* Ta atom at a Σ9 [1-10] asymmetric tilt boundary with (111)/(-1-15) boundary planes in fcc Cu, Cu substitutional site, 1.2 Å off the boundary plane, 1 solute/1.00 nm²: r2SCAN (remark: this method missed its lab check) E_seg relative to a substitutional site in bulk Cu (negative if bound) -0.33 eV